According to B3LYP-D4/C-PCM, the first transition state in the aqueous cleavage of the Zn-O bond of Zn(OH)(H2O)2-OZn(OH)(H2O)2 (a cluster model of an oxide of In, Ga, Zn or Sn, such as IGZO or ITO) by H3PO4 (3 further explicit waters, etchant at 1 mol/L, a path on which the metal first binds the new group; at this point: Zn-O forms) has a Zn-O distance (forming bond) of 2.654 Å and an angle between the forming bond and the bond to the leaving group of 76 degrees.